Formula & Space group & Method & Calculated VBM–CBM gap [eV] \\
\hline
PbTeO$_{3}$ & R3m & r2SCANh & 2.67 \\
LiBi$_{3}$O$_{4}$Cl$_{2}$ & Amm2 & HSE06 & 3.60 \\
LiOH & P2$_{1}$3 & r2SCAN+rVV10 & 5.25 \\
SiI$_{2}$ & P$\bar{3}$m1 & HSE06 & 2.14 \\